DFT results

[r2SCAN+rVV10] a-Si3N4 with 4.3 NH2/nm² and 4.3 NH/nm², etch step (*N)2SiF2 + HF(g) + HF(g) → (*N)SiF3 + *NH + HF(g) (HF breaking the Si-N back bond, with a second HF as the proton's relay; once the site has reacted with 1 HF), fourfold-coordinated Si, initially 1.59/1.60 Å from its F neighbors and 1.71/1.73 Å from its N neighbors, 1.71 Å bond dissociates, 1.16 nm² simulation cell (remark: one patch of a glass that a learned potential made; one site of one small amorphous model; the surface is metastable, as it has a lower form): slab HOMO energy vs. vacuum before the reaction step = -5.00 eV, lowest unoccupied orbital energy of the initial slab on the absolute vacuum scale = -1.09 eV
[r2SCAN+rVV10] SiO2(101) (α-cristobalite, 4.9 single silanols/nm²), reaction O-H* + AlH3(NEtMe2) → O-AlH2(NEtMe2)* + H2 (first ligand exchange), A_cell = 1.63 nm²: slab HOMO energy vs. vacuum before reaction = -8.31 eV, position of the initial slab's lowest empty electronic state relative to E_vac = -1.60 eV, Δμ_z per cell at the TS relative to the surface before reaction (z along the outward normal) = 0.25 e Å
[r2SCAN+rVV10] H-terminated Si(110) (one H per surface Si atom), etch step (*Si)(*SiH)SiF2 + F(g) → (*Si)SiF3 + *SiH• (F• breaking the Si-Si chain bond; once the site has reacted with 1 HF), A_cell = 1.25 nm² (remark: its k-points omit Γ, so the gap may be too wide): slab HOMO energy vs. vacuum before the reaction step = -5.50 eV, lowest unoccupied orbital energy of the initial slab on the absolute vacuum scale = -3.45 eV